Calculated properties

| Crystal | Symmetry | System | Theory | Result |
|---|---|---|---|---|
| B2 Mg2 Rh5 Si1 | P4/mbm | - | linear response in r2SCAN | λep 0.12 |
| Mg1 Mn1 Te2 | I-42d | - | hybrid DFT (HSE06) | calculated minimum direct energy gap 3.31 eV |
| magnesium thiogallate | P-3m1 | - | r2SCAN+rVV10 | lattice thermal conductivity along the a axis at 300 K from the Boltzmann transport equation with r2SCAN 25.21 W m-1 K-1; lattice thermal cond. κ_latt ∥ b (T = 300 K, r2SCAN, Boltzmann eq.) 25.21 W m-1 K-1; lattice thermal conductivity along the c axis at 300 K (BTE, r2SCAN) 2.74 W m-1 K-1; phonon mean free path at 50% cumulative lattice thermal conductivity at 300 K (BTE, r2SCAN) 68.3 nm; direction-averaged phonon thermal conductivity of the isotopically pure crystal at 300 K from the Boltzmann transport equation with r2SCAN 18.24 W m-1 K-1; 4-phonon to total scattering rate ratio for heat-carrying modes (phonon BTE, r2SCAN, 300 K) 6.9 % |
| Cr1 O4 Ti1 | P21/c | - | r2SCAN+U | largest atomic magnetic moment 1.83 Bohr magnetons; volume magnetization μ0M 0.39 T; Fermi-level spin polarization magnitude 100 %; ferromagnetic stabilization energy relative to the lowest competing magnetic order 6 meV per magnetic atom |
| thulium sesquisulfide(301) slab | Pnma | - | r2SCAN+rVV10 | surface energy γ 0.99 J m-2 |
| Mn3 Ni2 O8 | C2/m | temperature: 300, mass of: Ni, mass: 184.0 | Boltzmann equation in r2SCAN+U, with Ni's mass set to 184 | mean relative phonon linewidth at 300 K (BTE, r2SCAN+U, one element's mass changed) 0.82 %; fraction of κL due to wave-like tunneling at 300 K from the r2SCAN+U Boltzmann transport equation with one element's atomic mass altered 1.27 %; four-phonon scattering fraction for heat-carrying phonons at 300 K (BTE, r2SCAN+U, one element's mass changed) 3.0 %; Λ50 at 300 K (phonon BTE, r2SCAN+U, mass of one element changed) 144.8 nm |
| C1 Ge1 Hf3 | Cmcm | - | DFT (r2SCAN) | bulk resistivity at room temperature 28.4 micro-ohm cm |
| S4 Sc2 Zn1(310) slab | Fd-3m | - | r2SCAN+rVV10 | surface energy γ 0.90 J m-2 |
| rutile GeO2 | P42/mnm | - | HSE06, with r2SCAN's spin-orbit correction | calculated energy gap of the photodiode's absorbing layer 3.82 eV |
| LaScS3 | Pnma | - | DFT (r2SCAN) | calculated minimum direct energy gap 2.06 eV |
| Cu1 In1 S5 Zn3 | P1 | - | hybrid DFT (HSE06) | calculated VBM–CBM gap 2.22 eV |
| Sc2Ru12P7 | P-6 | - | isotropic Eliashberg theory in PBEsol | isotropic Eliashberg Tc 0.8 K |
| Cl1 Mn1 Sb1 Se2 | C2/m | - | DFT (r2SCAN) | largest atomic magnetic moment 4.43 Bohr magnetons; volume magnetization μ0M 0.00 T; ferromagnetic stabilization energy relative to the lowest competing magnetic order -18 meV per magnetic atom |
| LaBO3 | Pnma | - | DFT (r2SCAN) | lattice thermal conductivity along the a axis at 300 K from the Boltzmann transport equation with r2SCAN 4.08 W m-1 K-1; lattice thermal cond. κ_latt ∥ b (T = 300 K, r2SCAN, Boltzmann eq.) 4.07 W m-1 K-1; lattice thermal conductivity along the c axis at 300 K (BTE, r2SCAN) 4.11 W m-1 K-1; phonon mean free path at 50% cumulative lattice thermal conductivity at 300 K (BTE, r2SCAN) 16.7 nm; direction-averaged phonon thermal conductivity of the isotopically pure crystal at 300 K from the Boltzmann transport equation with r2SCAN 4.48 W m-1 K-1; 4-phonon to total scattering rate ratio for heat-carrying modes (phonon BTE, r2SCAN, 300 K) 6.7 % |
| Cu1 Hg1 Mg14 O16 | Pmmm | - | r2SCAN+U | ω_max(Γ) without LO-TO splitting 666 1/cm; fraction of the total IR intensity in the strongest line 28 %; IR intensity of the strongest mode 5594 km/mol per formula unit; total IR intensity per unit volume 63.30 km/mol per Å³; wavenumber of the most intense infrared absorption band 361 1/cm |
| Au4 Pb3(011) slab | Cmcm | - | DFT (r2SCAN) | workfunction 3.93 eV |